Computed values

Calculations on solid Cu2(C7H12N3)2 (C7H12N3 has SMILES C1CN=C2[N-]CCCN2C1) (molecular crystal, space group P21/c, 2 formula units per primitive cell) with r2SCAN+rVV10//rev-vdW-DF2 (remark: the same calculation in rev-vdW-DF2 missed its lab check on differences between like compounds; melting and decomposition are ignored) yield a decimal logarithm of the saturated vapour pressure in Pa at 300 °C of 0.4. With DD-r2SCAN, we obtain for a phosphorus-on-indium antisite in InP (indium(III) phosphide) (M_tot = 1 μ_B at q = +1, M_tot = 0 μ_B at q = 0, metastable state at q = 0) a generalised configuration coordinate offset ΔQ between the +1 and 0 charge states of 2.84 amu^½ Å and a largest atom displacement on changing charge state, +1/0 of 0.15 angstrom. With r2SCAN+rVV10, we obtain for the band of the Si-H stretch of SiH bonded to Hf and two O (one mode per cell) at the reacting site after the step O-H* + SiH3(NSi2H6) → O-SiH3* + disilazane on hydroxylated monoclinic HfO2(-111), with 2.3 terminal OH and 2.3 bridging OH per nm² (1.3 nm² cell) (remark: not checked against measurements; the product may have lower forms) an infrared intensity per cell for polarization perpendicular to the surface of 53 km/mol. Calculations on the reaction B-C + HBr → B-Br + H-C of one molecule with one B-C bond in Si₂₈B₂₄N₅₄C₈H₁₀ model of amorphous SiBCN with 8 at.% hydrogen (min. found across such bonds) with r2SCAN on r2SCAN+rVV10 geometries (remark: barely checked against measurements; the glass is a bond-switching model; this glass's gap and easiest reactions may be those of defects; probably about 0.2 eV too low, to judge by coupled cluster on molecules; the molecule may have easier ways to react) yield a transition-state energy relative to the gas-phase molecule and pristine glass of 1.76 eV. With CCSD(T)//ωB97X-D3(BJ), we obtain for the gas-phase proton-transfer reaction ReF₆ + H₂O₂ → Re(OOH)F₅ + HF (remark: the same calculation in ωB97M-V missed its lab check on transition metals' reaction enthalpies; strong spin-orbit coupling is left out) a 298 K reaction enthalpy of -35.5 kJ mol⁻¹. With r2SCAN with a full core hole, we obtain for an O atom (neighbours Ga at 1.81 Å (which has 4 O), Ga at 1.85 Å (4 O), Zn at 1.96 Å (4 O)) in amorphous In-Ga-Zn oxide (In:Ga:Zn = 3:2:1) (defect-free, quenched sample 7, 1 eV broadening, energy scale calibrated to ZnO's measured peak) (remark: such values missed their lab check; a learned potential made the glass) an oxygen K-edge photoabsorption onset (defined by σ reaching 0.25 Mb) of 532.71 eV, an intensity-weighted mean energy of the O K-edge absorption (528–548 eV) of 538.86 eV, a position of the 1st of 2 absorption peaks at the O K edge of 536.6 eV and an energy of the 2nd of 2 peaks in the O K-edge XANES of 544.5 eV. With DD-RSH-CAM, we obtain for the manganese interstitial in MgZnSe₂ (P4̄m2, #115) (alloy with an ordered atomic arrangement) (remark: a lower state may be missing; less sure for a partly filled d or f shell; this method missed its lab check) a (+2/+1) thermodynamic transition level above the valence band edge of 3.01 eV and a (+2/+1) thermodynamic transition level below the conduction band edge of 0.74 eV. With ωB97M-V/SMD//B3LYP-D4, we obtain for the aqueous reaction in which H₂O₂ combined with HF oxidizes the silicon–silicon bond of SiH(SiH₃)(OH)-SiH₃ (a molecular model of silicon) (concerted oxidation pathway, 3 extra explicit waters, 1 mol L⁻¹ pre-associated etchant) (remark: this method missed its lab check) a contribution of the gas-phase electronic energy to Δ‡G at T = 25 °C of 22.8 kJ mol⁻¹, a continuum solvation contribution to ΔG‡ at 25 °C of 20.3 kJ mol⁻¹, a ZPE contribution to ΔG‡ at 25 °C of 1.4 kJ mol⁻¹, a thermal enthalpy contribution to the Gibbs free energy of activation at 25 °C of -0.7 kJ mol⁻¹ and an entropic component of the activation free energy (−TΔS, 25 °C) of 54.3 kJ mol⁻¹. Calculations on the reaction Ru(acac)2(CO)2* → Ru(CH3C(O)CHC(CH2)O)(acac)(CO)2* + H* on Ru(10-15) precovered with 1.2 acac per nm² (1.69 nm² cell, acac: acetylacetonate) with RPBE//rev-vdW-DF2 (remark: the reactant is unbound in this method, so this means little) yield an intrinsic activation energy of the surface step, from the adsorbed reactant of 0.32 eV. Calculations on a sulfur vacancy next to selenium replacing sulfur in molybdenite (molybdenum disulphide) (P6₃/mmc, #194) (2H polytype, at the measured lattice, charge 0, atom: S with 3 Mo at 2.36 to 2.37 Å, 3.2 Å from the defect) with r2SCAN ΔSCF (remark: such values missed their lab check, which had only other elements) yield a ΔEB(S 2p) relative to the perfect crystal of -0.07 eV, an initial-state term of ΔEB(S 2p) (defective minus perfect crystal) of -0.12 eV and a screening contribution to the S 2p binding-energy shift with respect to the pristine crystal of 0.05 eV. With r2SCAN ΔSCF, we obtain for an O atom (neighbours Ga at 1.88 Å (which has 3 O), In at 2.05 Å (5 O), In at 2.18 Å (6 O); 2.96 Å from the defect) at an O vacancy (charge 0; the missing O was bonded to 1 In, 1 Ga and 1 Zn; nearest metals Ga at 1.4 Å, Zn at 1.6 Å, In at 2.1 Å, Zn at 3.3 Å and Zn at 3.4 Å) in amorphous indium gallium zinc oxide with an atomic ratio of In:Ga:Zn = 5:1:3 (remark: not checked against measurements; a learned potential made the glass) an O 1s core-level binding energy shift relative to the O average in the defect-free film of -0.28 eV. With LAK with a full core hole on r2SCAN geometries, we obtain for an O atom (neighbours Ga at 1.82 Å (which has 4 O), Zn at 1.98 Å (4 O), In at 2.06 Å (4 O)) in amorphous In-Ga-Zn oxide (In:Ga:Zn = 1:3:6) (defect-free, quenched sample 7, 1 eV broadening, energy scale calibrated to ZnO's measured peak) (remark: such values missed their lab check; a learned potential made the glass) an oxygen K-edge photoabsorption onset (defined by σ reaching 0.25 Mb) of 531.98 eV, an intensity-weighted mean energy of the O K-edge absorption (528–548 eV) of 538.37 eV, a position of the 1st of 3 absorption peaks at the O K edge of 534.0 eV, an energy of the 2nd of 3 peaks in the O K-edge XANES of 535.8 eV and an O K-edge XAS peak energy E_peak (3rd of 3) of 538.3 eV. Calculations on hydrogen interstitial close to the amorphous HfO₂/amorphous In₂O₃ interface (site in a-In₂O₃ at 3.2 Å from interface no. 1, bound to 1 O in the +1 state and to 1 In in the -1 state) with hybrid DFT (HSE06) (remark: one site in one model; a metastable level; includes a wider rearrangement of the stack; not converged with the cell's size; this method missed its lab check; includes rebonding) yield an E − EV of amorphous In₂O₃ for the vertical 0 → -1 transition of 2.64 eV, a reorganisation energy released in charge state -1 after vertical charge transition from 0 of 2.08 eV, an E − EV of amorphous In₂O₃ for the vertical -1 → 0 transition of 0.24 eV, a reorganisation energy released in charge state 0 after vertical charge transition from -1 of 0.32 eV and a mass-weighted structural difference between the equilibrium geometries in charge states 0 and -1 of 20.9 amu^½ Å. With ωB97X-D3(BJ), we obtain for the gas-phase insertion ZrCl4 + GeH2 → Zr(GeH2Cl)Cl3 a first reactant's reacting Zr–Cl bond length of 2.31 angstrom, a Mayer's bond order for the reacting zirconium-chlorine bond in the first-listed reactant of 1.12 and a Zr Hirshfeld charge (first reactant) of 0.63 e. Calculations on an ordered monolayer of the thiol C6H6S (R-SH → RS* + ½ H2, R = phenyl) on pristine Re(0001) (5.08 × 10¹⁴ molecules/cm², 2 per cell) with rev-vdW-DF2 yield an average number of bonds formed with the substrate of 3 per molecule and a bond length ⟨r(S_mol–Re_surf)⟩ of 2.40 angstrom. Calculations on the Ga vacancy in ZnInGaO₄ (indium gallium zinc oxide) (R3m, #160) (ordered cell, defect charge -3) with r2SCAN + T-matrix (remark: not checked against measurements; the defect's scattering is probably a little low; a charged defect's resonance can depend on the cell's size; the real, disordered material conducts heat much less well; a lower structure may have been missed; this charge state may not be the stable one) yield a lowest frequency of resonant phonon scattering, identified from phase shifts, sharp or broad of 2.2 THz. With G0W0@ωB97X-D3(BJ)//ωB97X-D3(BJ), we obtain for gaseous SiH3(NMe2) (name: (dimethylamino)silane) a vertical ionization energy from occupied level 7 (counted from the HOMO, degenerate levels as one) of 15.6 eV, a vertical ionization energy from occupied level 8 (counted from the HOMO, degenerate levels as one) of 15.8 eV and a vertical ionization energy from occupied level 9 (counted from the HOMO, degenerate levels as one) of 18.0 eV. With B3LYP-D4/C-PCM, we obtain for the third transition state in the aqueous cleavage of the Si-N bond of SiF3-NHSiF3 (a cluster model of silicon nitride) by HF with H3O⁺ (3 further explicit waters, etchant at 1 mol/L, its parts already together, associative path; at this point: Si-N breaks) a d(Si–N) for the bond to the leaving group of 2.570 angstrom and an imaginary frequency magnitude of 87 cm-1. Calculations on the band of the skeletal bend at CH bonded to two C and Cu (2 modes per cell) at the reacting site after the step RuCp2 → Ru(C5H5)* + C5H5* on bare Cu(111) (0.9 nm² cell) with DFT (PBEsol) (remark: not checked against measurements; the product may have lower forms) yield an infrared intensity per cell for polarization perpendicular to the surface of 0.0 km/mol. With optB88-vdW//rev-vdW-DF2, we obtain for Al(C₂H₅)₃* → Al(C₂H₅)₂* + C₂H₅* over CoAl(110) terminated by Al and Co, C₂H₅ precoverage 4.4 nm⁻² (A = 0.91 nm²) (remark: the same calculation in rev-vdW-DF2 missed its lab check on clean surfaces' barriers; the layer rearranges into a higher form than its reference, and a lower one may exist; getting through the layer probably has a higher barrier) a transition-state energy referenced to the vapor-phase reactant of -0.31 eV. Calculations on a Zn atom (bonded to 4 O; 2.67 Å from the defect) at an O vacancy (charge +2; the missing O was bonded to 1 In and 3 Zn; nearest metals Zn at 2.4 Å, In at 2.4 Å, Zn at 2.5 Å, Zn at 2.7 Å and Zn at 2.9 Å) in amorphous InZnO_x (In/Zn = 1/3) with DFT (r2SCAN) (remark: such values missed their lab check; a learned potential made the glass) yield a zinc-67 quadrupolar coupling C_Q of 24.4 MHz and an EFG asymmetry parameter η of 0.32. Calculations on Ru(Me-amd)2(CO)2 adsorbed on Al-terminated RuAl(100) precovered with 2.5 CH3 per nm² (1.61 nm² cell, Me-amd: N,N'-dimethylacetamidinate) with optB88-vdW//rev-vdW-DF2 (remark: the same calculation in rev-vdW-DF2 missed its lab check on clean surfaces) yield a binding energy to the surface (negative if bound) of -3.11 eV and a change in adsorption energy relative to the clean surface (positive = weaker binding) of -0.68 eV. Calculations on Moᵢ migration in HfB₂ (hafnium diboride) (P6/mmm, #191) with RPBE on r2SCAN geometries (remark: not checked against measurements; may not be converged with the cell's size; a lower path may be missing) yield a formation energy of the highest transition state for Mo migration, referenced to bulk Mo of 14.62 eV. With r2SCAN+rVV10, we obtain for the band of the C-C stretch of CH bonded to two C (mixed with the bend of CH bonded to two C; the 3rd highest in wavenumber of 4 such; one mode per cell) at the reacting site after the step O-H* + SiPh(OMe)3 → O-SiPh(OMe)2* + MeOH on SiO₂ (amorphous, surface OH: 4.1 nm⁻²) (simulation cell of 1.5 nm²) (remark: such values missed their lab check in r2SCAN+rVV10; one small patch, and a learned potential made the glass; the product may have lower forms) a harmonic wavenumber of 1324 cm-1. With DFT (r2SCAN), we obtain for the antimony interstitial in sinoite (disilicon dinitride oxide) (lowest-energy state along the hop path) (remark: a rival form or path lies close; not checked against measurements) a defect relaxation volume in charge state -1 at EF = E_VBM of 22.2 Å3 and a V_rel (q = -1, EF = CBM) of 11.6 Å3. With r2SCAN ΔSCF on HSE06 geometries, we obtain for a Si atom (bonded to 1 P at 2.33 Å and 3 Si at 2.37 to 2.42 Å; bonded to the added P; 1.6 Å into the Si from the interface) at a Si dangling bond (backed by two Si and one O) with P in place of the Si (charge 0; 0.4 Å into the Si from the interface) in a stack of HfO₂-covered Si(001) (remark: atoms' shifts narrowly missed their lab check; one small model of the interface; the frozen core made Si's shifts 12% too large in test molecules) a Si 2p binding energy minus its mean over interior atoms of the silicon without the defect of 0.27 eV. With DFT (PBEsol), we obtain for randomly placed Co atoms on Al sites in Al (Fm-3m) (12.0 per 100 lattice sites, begun with parallel moments) a site-averaged absolute magnetic moment of 0.00 μB and a highest absolute value of the atom-resolved magnetic moments mi of 0.00 μB. With HSE06 on r2SCAN geometries, we obtain for an O atom (bonded to 1 In and 2 Ga; 2.92 Å from the defect) at an O vacancy holding one H (charge +1; as H on metal; the missing O was bonded to 1 In and 2 Ga; nearest metals Ga at 1.9 Å, Ga at 1.9 Å, In at 2.4 Å, In at 3.4 Å and Ga at 3.5 Å) in amorphous InGaO_x (In/Ga = 1/1) (remark: such values missed their lab check; a learned potential made the glass) a ¹⁷O quadrupole coupling constant (C_Q) of 5.47 MHz. Calculations on hafnium replacing aluminum next to hafnium replacing aluminum in AlN (aluminum nitride) (charge +1, spin 1/2, about Cs symmetry, nucleus: Al with 4 N at 1.88 to 1.89 Å, 3.19 Å from the atom with the most spin, mean of 2 alike) with hybrid DFT (HSE06) (remark: the isotropic part lacks core polarization) yield a ²⁷Al isotropic hyperfine coupling constant of 13.9 MHz and a b(²⁷Al) = (A∥ − A_iso)/2 of 0.81 MHz. With DFT (r2SCAN), we obtain for an O atom (bonded to 3 Ga and 1 Zn at 1.95 to 2.02 Å) in amorphous In-Ga-Zn oxide (In:Ga:Zn = 1:4:1) (defect-free, quenched sample 6) (remark: such values missed their lab check; a learned potential made the glass) a ¹⁷O quadrupole coupling constant (C_Q) of -1.96 MHz and an EFG asymmetry parameter η of 0.81. Calculations on the band of the symmetric Al-O stretch of O bonded to three Al (mixed with the rock of CH3 bonded to Al; one mode per cell) at the reacting site after the step O-SiMe3* + AlMe3 → O-AlMe2* + SiMe4 (earlier: SiMe3(NMe2) binds at O-H and loses NMe2 as HNMe2) on hydroxylated α-Al₂O₃(0001) slab bearing 15.3 bridging OH per square nanometer of surface (simulation cell of 1.4 nm²) with DFT (PBEsol) (remark: not checked against measurements; the product may have lower forms; less sure, as it couples to atoms that were held; rough, from few k-points) yield a sum of the two in-plane components of the infrared intensity per cell of 65 km/mol. Calculations on a Ga atom (with a share of the trapped electrons; neighbours O at 1.94, 1.95, 2.03 and 2.05 Å; nearest metal Ga at 2.47 Å; 2.64 Å from the defect) at interstitial H (charge -1; as a hydroxyl; nearest metals Zn at 2.4 Å, Zn at 2.5 Å, Ga at 2.6 Å, Zn at 2.7 Å and Ga at 2.9 Å) in amorphous GaZnO_x (Ga/Zn = 1/1) with HSE06 ΔSCF on r2SCAN geometries (remark: not checked against measurements; a learned potential made the glass; metals trap two of the electrons; without the cell's charged background, about 0.2 eV higher per unit of positive charge) yield a Ga 2p core-level binding energy shift relative to the Ga average in the defect-free film of -0.49 eV.